Computed values

We ran r2SCAN+U+V (U and V by linear response) on Co₃O₂F₄ (space group P2₁/c) (element: Co) and found that its largest moment of an atom by r2SCAN+U+V is 2.89 μB.

We ran r2SCAN+U+V (U and V by linear response) on CaCu₃Sn₄O₁₂ (space group Im3̄) (element: Cu) and found that its largest moment of an atom by r2SCAN+U+V is 0.75 μB.

When CuCdF₄ (space group I4/mcm) (element: Cu) is calculated with r2SCAN+U+V (U and V by linear response), the largest moment of an atom by r2SCAN+U+V is 0.81 μB.